First-principles data

TlAgPb2Cl6 [R3, #146] by r²SCAN+rVV10 => Tl 6s electron count per atom (filled states) 2.0, centre of gravity of the occupied Tl 6s states with respect to the top of the valence band -3.21 eV, Tl 6p electron count per atom (filled states) 0.7, Ag 4d electron count per atom (filled states) 9.9, centre of gravity of the occupied Ag 4d states with respect to the top of the valence band -1.30 eV, Pb 6s electron count per atom (filled states) 2.0